Ba₂NbN₃ (C2/c)
functional: hybrid DFT (HSE06)
formation enthalpy: -1.09 eV/atom

YCu₃Ga₂ (P6₃/mmc), (10-10) surface plane, 3.5 Å film
functional: DFT (PBEsol)
surface energy per unit area: 1.52 J/m^2

HMnCl₃ (P-1), neutral vacant manganese site (Va_Mn), 30-atom cell, from the pure elements
functional: hybrid DFT (HSE06)
remark: not the ground state; doubtful: it includes the strain energy of another functional's geometry
E_f: 5.34 eV

V2Al3 (C2/m), Ge substituting for Al (14-fold site), 5.56% Ge
functional: DFT (r2SCAN)
remark: doubtful: the average over energy may be far from the value at the Fermi level itself, and can even change the other way
mean density of states in a window of roughly ±0.4 eV centred on EF: 0.409 states/eV per atom

SrMgCu₂Si₂ (P-3m1)
functional: DFT (r2SCAN)
unit cell dimension a: 4.163 Å
unit cell dimension c: 7.292 Å

Ti₂Al (P-62m), neutral titanium antisite on the aluminum site (Ti_Al), 36-atom cell, Al-rich
functional: r2SCAN+D3(BJ)
E_f: 1.02 eV

Pd₂AuBi₄ (R-3m), (10-11) surface plane, 11.8 Å film
functional: DFT (LDA)
E_vac − EF: 4.24 eV

Ni5B3 (Fmmm)
functional: DFT (PBEsol)
unit cell dimension a: 7.266 Å
lattice parameter b: 7.267 Å
unit cell dimension c: 10.16 Å